- threefold oxygen vacancy next to the dopant in Ti-doped HfO2 at Δμ(O) = −3.9 eV: VASP (PBEsol, Makov-Payne) thermal ionization energy of the first trapped electron 1.45 eV, effective correlation energy U_eff 0.344 eV, E_bind 0.485 eV